Computed values

(cyclopentadienyl)tris(dimethylamido)hafnium adsorbed on a full inhibitor layer of pyrrole (bound by pyrrole → C4H4N* + ½ H2; 4.7 per nm²) on bare (110) face of tungsten (1.48 nm² cell) was studied in transition-state theory on r2SCAN+rVV10 (remark: not checked against measurements; with estimated vibrations), where its k$_{B}$ T² d ln k$_{des}$/dT for molecular desorption at 250 °C equals 0.95 eV, its log10(A$_{des}$ / s⁻¹) for molecular desorption at 250 °C equals 19.1, its common logarithm of k$_{des}$ in s⁻¹ for the molecularly adsorbed species leaving intact at 150 °C equals 7.8, its common logarithm of k$_{des}$ in s⁻¹ for the molecularly adsorbed species leaving intact at 250 °C equals 10.0 and its common logarithm of k$_{des}$ in s⁻¹ for the molecularly adsorbed species leaving intact at 350 °C equals 11.4.